| formula | symmetry | case | functional | mean distance to the nearest neighbour [Å] | height between the outermost atoms [Å] | mean spacing of the layers [Å] |
|---|---|---|---|---|---|---|
| carbon | R$\bar{3}$m | 2D form, 3 layers thick | rev-vdW-DF2 | 1.423 | 6.894 | 3.447 |